Calculated properties

formula & system & functional & remark & result \\
\hline
an extra Pt atom in amorphous Ta39Al14N47 & relaxed from the largest voids, mean over sites & RPBE on r²SCAN geometries & the same calculation in r2SCAN missed its lab check; a learned potential made the glass; an estimate, as the glass settled further at some sites; other atoms move most in some hops; single hops understate the barrier to diffusion & insertion energy at the transition state of the easiest hop, with respect to bulk Pt 1.95 eV \\
an extra Ru atom in amorphous Ta50N32O18 & relaxed from the largest voids, mean over sites & r2SCAN & this method missed its lab check; a learned potential made the glass; an estimate, as the glass settled further at some sites; other atoms move most in some hops; the glass settled further at some sites; single hops understate the barrier to diffusion & insertion energy at the transition state of the easiest hop, with respect to bulk Ru 2.39 eV \\
single interstitial La atom in a-Zr$_{41}$Si$_{11}$N$_{48}$ & relaxed from the largest voids, mean over sites & r2SCAN & this method missed its lab check; a learned potential made the glass; other atoms move most in some hops; an estimate, as the glass settled further at some sites; single hops understate the barrier to diffusion & insertion energy at the transition state of the easiest hop, with respect to bulk La 1.70 eV \\
single interstitial Au atom in a-Ni$_{55}$W$_{45}$ & relaxed from the largest voids, mean over sites & PBEsol on r²SCAN geometries & not checked against measurements; a learned potential made the glass; other atoms move most in some hops & insertion energy at the transition state of the easiest hop, with respect to bulk Au 2.92 eV \\
single interstitial Zn atom in a-Cu$_{50}$Zr$_{50}$ & relaxed from the largest voids, mean over sites & r2SCAN & not checked against measurements; a learned potential made the glass; other atoms move most in some hops & insertion energy at the transition state of the easiest hop, with respect to bulk Zn 0.65 eV \\
an extra Zr atom in amorphous Pd80Si20 & relaxed from the largest voids, mean over sites & RPBE on r²SCAN geometries & not checked against measurements; a learned potential made the glass; other atoms move most in some hops & insertion energy at the transition state of the easiest hop, with respect to bulk Zr -0.58 eV \\
an extra Hf atom in amorphous Ni50Zr50 & relaxed from the largest voids, mean over sites & RPBE on r²SCAN geometries & not checked against measurements; a learned potential made the glass; other atoms move most in some hops & insertion energy at the transition state of the easiest hop, with respect to bulk Hf 1.41 eV \\
single interstitial K atom in a-Ni$_{55}$W$_{45}$ & relaxed from the largest voids, mean over sites & RPBE on r²SCAN geometries & not checked against measurements; a learned potential made the glass; other atoms move most in some hops & insertion energy at the transition state of the easiest hop, with respect to bulk K 7.44 eV \\
an extra Cu atom in amorphous Ta36Si14N50 & relaxed from the largest voids, mean over sites & RPBE on r²SCAN geometries & the same calculation in r2SCAN missed its lab check; a learned potential made the glass; other atoms move most in some hops; some hops end in hardly any well; the glass settled further at some sites; an estimate, as the glass settled further at some sites; single hops understate the barrier to diffusion & insertion energy at the transition state of the easiest hop, with respect to bulk Cu 1.77 eV \\
single interstitial K atom in a-Ta$_2$N & relaxed from the largest voids, mean over sites & RPBE on r²SCAN geometries & the same calculation in r2SCAN missed its lab check; a learned potential made the glass; an estimate, as the glass settled further at some sites; single hops understate the barrier to diffusion & insertion energy at the transition state of the easiest hop, with respect to bulk K 6.33 eV \\
an extra Bi atom in amorphous Ru72B28 & relaxed from the largest voids, mean over sites & r2SCAN & not checked against measurements; a learned potential made the glass; some hops end in hardly any well & insertion energy at the transition state of the easiest hop, with respect to bulk Bi 4.95 eV \\
single interstitial Nb atom in a-NbN & relaxed from the largest voids, mean over sites & RPBE on r²SCAN geometries & the same calculation in r2SCAN missed its lab check; a learned potential made the glass; an estimate, as the glass settled further at some sites; the glass settled further at some sites; other atoms move most in some hops; single hops understate the barrier to diffusion & insertion energy at the transition state of the easiest hop, with respect to bulk Nb 1.99 eV \\